According to optB88-vdW//rev-vdW-DF2, (CH₃)₂NNH₂(ads) → N(CH₃)₂(ads) + NH₂(ads) on O-covered Ru(0001), initial O coverage 9.8 atoms nm⁻² (cell cross-section 1.02 nm^2) (remark: the same calculation in rev-vdW-DF2 missed its lab check on clean surfaces' barriers) has an intrinsic activation energy of the surface step, from the adsorbed reactant of 0.66 eV and a transition-state energy relative to that on the clean surface, both referenced to the gas phase of 0.10 eV.
At the r2SCAN+rVV10 level, Mg+W co-substituted AlN in the zinc blende structure (cation site fractions: Mg 12.5%, W 4.17%) (zero pressure, one Al₄₀Mg₆W₂N₄₈ SQS) shows a N effective coordination number of 3.8 and a mean interatomic distance from N to its bonded neighbors of 1.904 Å.
According to r2SCAN on r2SCAN+rVV10 geometries, intact adsorbed benzaldehyde on OH/H-terminated Si(100)-(2×1) (one of each per dimer, all OH on the same side of the dimer row) (surface coverage 0.85 nm⁻²) (remark: the surface is metastable, as it has a lower form; at best metastable, as a reacted form is lower) has a ΔE_vac (adsorbate-covered minus adsorbate-free surface) of -0.38 eV.
At the r2SCAN+rVV10 level, zinc blende GaN with Li on 16.7% of the cation sites and Ta on 16.7% of the cation sites (stress-free, one quasi-random Ga32Li8Ta8N48 cell) shows a V per cation of 23.65 Å^3.
According to ωB97X-D3(BJ), the pre-reaction complex of the gas-phase ligand exchange ReF₆ + TiCl₄ → ReClF₅ + TiCl₃F (2S+1 = 2) has a ΔS(298 K, 1 bar) relative to separated reactants of -119.6 J/(mol K), an overall charge on the first reactant's atoms by Hirshfeld (stockholder) partitioning of 0.03 e and a spin density summed over the first reactant's atoms of 1.00.
At the DFT (LDA) level, wurtzite ZnO with 4.17% Na and 4.17% B on the cation sublattice (0 GPa, one Zn₄₄Na₂B₂O₄₈ quasirandom supercell, lowest of the unconstrained ferroelectric switching paths found, 48 formula units) (remark: not checked against measurements) shows a polarisation switching barrier of 56.8 meV per formula unit.
At the rev-vdW-DF2 level, the band of the Mo-Ge stretch of Ge bonded to three Ge and Mo (mixed with the motion of the slab's own bonds; one mode per cell) at the reacting site after the step MoO2Cl* → MoO2* + Cl* (earlier: MoO2Cl2 dissociates at its bond to Cl) on clean Ge(100)-p(2×2) with buckled dimers (supercell cross-section 1.3 nm²) (remark: the product may have lower forms) shows a harmonic frequency of 306 cm^-1.
According to ωB97M-V/SMD//B3LYP-D4 with no outer waters, the [WO₂(C₂H₂O₃)(OH)]⁻ anion in water (distorted square pyramidal, singlet, ligand bound by 1 alcohol O and 1 carboxyl O; ligand, in any protonation state: glycolate) has a W–O(ligand alcohol) Wiberg bond index of 0.75, a WBI(W–O_carboxyl) of 0.40, a tungsten–oxo Wiberg bond order (WBO) of 1.61 and a tungsten–hydroxo Wiberg bond order (WBO) of 0.78.
According to DFT-HSE06, N on O's site next to interstitial Li in monoclinic HfO2 (P21/c) (charge +1, spin 1/2, on the O site with 3 Hf at a mean 2.08 Å, about C1 symmetry, nucleus: Hf with 6 O at 2.03 to 2.25 Å and 1 N at 2.22 Å, 2.22 Å from the atom with the most spin) (remark: this charge is never the stable one; the isotropic part lacks core polarization) has a principal component of A(¹⁷⁷Hf) with the smallest absolute value of -9.47 MHz, a hafnium-177 hyperfine interaction tensor eigenvalue with the middle absolute value of -11.1 MHz and a ¹⁷⁷Hf principal hyperfine coupling constant (largest in magnitude) of -12.4 MHz.
At the DFT-r2SCAN level, a Ga atom (bonded to 4 O; 3.59 Å from the defect) at an O vacancy holding one H (charge -1; as H on metal; the missing O was bonded to 2 In and 2 Ga; nearest metals In at 1.6 Å, In at 2.1 Å, Ga at 2.2 Å, Ga at 2.3 Å and Zn at 3.4 Å) in amorphous indium gallium zinc oxide with an atomic ratio of In:Ga:Zn = 2:3:1 (remark: not checked against measurements; a learned potential made the glass; metals trap two of the electrons, and in HSE06 such forms are almost never as stable as charge +1; without the cell's charged background, about 0.2 eV higher per unit of positive charge; with the core hole its sign may differ) shows an initial-state Ga 1s binding energy relative to the average for gallium in the defect-free film of 0.29 eV and an initial-state contribution to the Ga 1s binding energy shift, referenced to the same atom with no defect present of -0.05 eV.
At the PBEsol with a finer k-mesh on r2SCAN+rVV10 geometries level, a shorted capacitor of polar (Pca21) Hf0.5Zr0.5O2 (001) between RuAl(110) electrodes (8 cation planes thick, ordered alloy, CsCl-type RuAl strained to fit the film, abrupt single-domain model, polarization counted from cubic fluorite, with 1/2 O removed and 1/2 N added for each outermost cation at its top interface, at the bottom electrode) (remark: the same calculation in r2SCAN+rVV10 missed its lab check; includes any change in the interface's bonding) shows a ferroelectric modulation of the electron barrier height (polarisation away from minus towards the electrode) of -0.04 eV.
At the harmonic transition-state theory on rev-vdW-DF2 level, CH₂CCHN* → CH₂CCN* + H*, Al/Cu-terminated θ-CuAl₂(101) (remark: this method missed its lab check on barriers; the surface itself rearranges) shows a lg(k_fwd/s⁻¹) at 200 °C of 0.1, a lg(k_fwd/s⁻¹) at 300 °C of 2.5, a lg(k_fwd/s⁻¹) at 400 °C of 4.1 and a lg(k_rev/s⁻¹) at 300 °C, site-normalised, unit coverages of 7.2.
At the DFT-r2SCAN level, Hf diffusion in bulk fcc Rh (remark: this method missed its lab check) shows an E_m(Hf_Rh–V_Rh) of 1.88 eV.
According to DFT-PBEsol, HfO₂:Sr (Pca2₁, 6.25% cation-site substitution, 3.12% of O sites vacant for charge balance) (on a (001) polar-phase template at 0% epitaxial strain, in its own energetically favored orientation, one Hf₃₀Sr₂O₆₂ quasirandom configuration) (remark: not checked against measurements) has an energy above the polar Pca2_1 film of 0.0 meV per formula unit.
According to DFT-r2SCAN, F on C's site next to a vacancy of C in 4H-SiC (P63mc) (on the quasi-cubic site of C and the quasi-cubic site of C, net spin 1 μB at charge 0 and 0 μB at charge -1) (remark: the carrier changes its orbital on the way; one vibration describes it poorly; from an extrapolated curve; such barriers missed their lab check, and real ones can be far lower) has a ΔE_b for hole capture, q = -1 (classical, from potential energy curves along the configuration coordinate) of 0.28 eV.
According to r2SCAN+rVV10, polar orthorhombic (Pca21) HfO2 with Y on 6.25% of the cation sites and compensating vacancies on 1.56% of the O sites ((001) film at -3% biaxial strain, one quasi-random Hf30Y2O63 cell, uniform polarization reversal through the tetragonal structure) (remark: this method missed its lab check; real films switch at far lower fields) has an E_c (intrinsic, max. path slope, forward) of 15.3 MV/cm and an intrinsic E_c from the steepest slope of the path (backward) of 12.8 MV/cm.
At the DFT-r2SCAN level, the 16 O atoms (those within 4 Å of the defect) at an O vacancy with one H 2.9 Å away (charge -1; as H on metal; the missing O was bonded to 3 In; the metals nearest to the vacant site are In at 1.9 Å, In at 1.9 Å, In at 2.0 Å, Zn at 2.9 Å and Ga at 3.5 Å) in a-InGaZnO₄ obtained at a quenching rate of 3 K ps⁻¹ (remark: not checked against measurements; a learned potential made the glass; metals trap two of the electrons, and in HSE06 such forms are almost never as stable as charge +1; includes a lasting rearrangement of the glass; without the cell's charged background, about 0.2 eV higher per unit of positive charge) shows a mean O 1s binding energy shift in the initial-state approximation, relative to the same atoms without the defect of -0.08 eV.
According to DFT-r2SCAN, tetragonal (P42/nmc) Hf₀.₅Zr₀.₅O₂ co-doped with 6.25 at.% Ca and 12.5 at.% Ta (cation basis) (zero pressure, one Hf₁₃Zr₁₃Ta₄Ca₂O₆₄ SQS) (remark: not checked against measurements; the tetragonal cell is distorted, and is tetragonal only on average) has a shortest pseudocubic lattice parameter of 5.082 Å, an intermediate axis length of the pseudocubic unit cell of 5.102 Å and a length of the longest pseudocubic cell edge of 5.308 Å.
At the TASK level, O on N's site with added H near the interface of Si3N4 on the polar faces of GaN (Ga-face GaN(0001)/Si₃N₄, interface no. 1, 3.9 Å on the GaN side) (remark: one site in one model; shallow levels aren't counted) shows a stable charge state at the VBM of GaN of 2 e and a q(E_F = E_CBM), GaN of 0.00 e.
At the DFT-r2SCAN level, a tellurium vacancy defect (VTe) in zinc telluride (ZnTe) (net spin moment: 0 μB for charge +2, 1 μB for charge +1) (remark: one charge is never the lowest (negative U)) shows a mass-weighted displacement ΔQ between charge states +2 and +1 of 8.93 amu^½ Å and a ΔR_max between charge states +2 and +1 of 0.98 Å.
At the r2SCAN ΔSCF level, an aluminum vacancy defect paired with silicon on the aluminum site (VAl–SiAl) in aluminum arsenide (AlAs) (charge -2, atom: As with 3 Al at 2.40 to 2.41 Å, 2.2 Å from the defect) (remark: such values missed their lab check; one k-point can split like atoms by about 0.3 eV; less sure, as charge may have moved towards the hole) shows an As 3d binding energy shift with respect to the pristine bulk of -1.51 eV and a final-state contribution to the As 3d core-level shift relative to the perfect crystal of -0.06 eV.
According to rev-vdW-DF2, the reaction cyclo[CH2CH2CH2CH2CH]* → cyclo[CH2CH2CH2CHCH]* + H* on Al-terminated NiAl(100) (remark: not checked against measurements) has a ΔE_r (each adsorbed species calculated separately) of -0.48 eV.
According to DFT-r2SCAN, an H atom (neighbours Zn at 1.60 Å (which has 3 O), Zn at 1.73 Å (3 O); nearest O at 2.74 and 2.92 Å) at an O vacancy holding one H (charge -1; as H on metal; the missing O was bonded to 1 In and 2 Zn; nearest metals Zn at 1.7 Å, Zn at 1.9 Å, In at 2.3 Å, Ga at 3.3 Å and Ga at 3.7 Å) in amorphous indium gallium zinc oxide with an atomic ratio of In:Ga:Zn = 1:2:1 (remark: such values missed their lab check, which had only other elements; a learned potential made the glass; metals trap two of the electrons, and in HSE06 such forms are almost never as stable as charge +1) has a ²H quadrupole coupling constant C_Q of 0.064 MHz and an EFG tensor asymmetry of 0.53.
At the DFT-HSE06 level, Ge on Y's site next to Hf on Y's site in cubic Y2O3 (Ia-3) (charge -1, spin 1/2, on the Y site with 6 O at a mean 2.28 Å and the Y site with 6 O at a mean 2.28 Å, about C1 symmetry, nucleus: Hf with 6 O at 1.97 to 2.22 Å, part of the defect, 3.86 Å from the atom with the most spin) (remark: the isotropic part lacks core polarization) shows an isotropic component of the ¹⁷⁷Hf hyperfine tensor of -0.79 MHz and a ¹⁷⁷Hf anisotropic hyperfine parameter b (A∥ = a + 2b) of 0.06 MHz.